First-principles data

PBEsol+DMFT at 600 K, paramagnetic run on hexagonal N2ScV (space group P6_3/mmc) finished: largest instantaneous local moment along one axis by DMFT = 1.69 μB, paramagnet's largest lasting local moment along one axis by DMFT = 0.00 μB, paramagnet's gap by DMFT = 0.0 eV
DFT (r2SCAN) run on (10-11) hexagonal BBeNb surface (space group P-6m2) finished: surface energy = 3.33 J/m²
r²SCAN+rVV10 run on trigonal KPPb (space group P3m1), nonmagnetic calculation finished: volume = 30.8 Å³ per atom
DFT (r2SCAN) run on (105) tetragonal Au4Pd2V5 surface (space group I4/mmm) finished: surface energy = 1.67 J/m²
r²SCAN+U run on orthorhombic Co2MnO4Zn (space group Amm2) finished: density = 4.88 g/cm³
DFT (r2SCAN) run on orthorhombic Ba2MoS4 (space group Pnma) finished: magnetic moment = 0.00 μB per atom
DFT (r2SCAN) run on hexagonal C2CdTi2Zr (space group P6_3/mmc) finished: magnetic moment = 0.00 μB per atom
r²SCAN+rVV10 run on tetragonal AsCr2 (space group P4/nmm) finished: formation energy = -0.20 eV per atom
DFT (r2SCAN) run on cubic Mn4ScTi3 (space group Im-3m), nonmagnetic calculation finished: shear modulus = 35.5 GPa, Young's modulus = 99.5 GPa
DFT (r2SCAN) run on orthorhombic Ag3GaSe4Sr (space group Pnna) finished: formation energy = -0.78 eV per atom
DFT (r2SCAN) run on GaSi3N5 (space group P63/m) finished: magnetic moment = 0.00 μB per atom
DFT (r2SCAN) run on RbEuS2 (space group R-3m), (01-18) surface finished: work function = 3.77 eV
DFT (r2SCAN) run on monoclinic In3LuO6 (space group C2), nonmagnetic calculation finished: volume = 13.3 Å³ per atom
DFT (r2SCAN) run on (101) tetragonal HMnTi surface (space group P4/mmm) finished: work function = 4.36 eV
r²SCAN+U run on monoclinic La2MgNiO5 (space group P2_1/m) finished: density = 5.95 g/cm³
DFT (r2SCAN) run on rhombohedral Fe3Hf (space group R-3m) finished: shear modulus = 93 GPa, Young's modulus = 236 GPa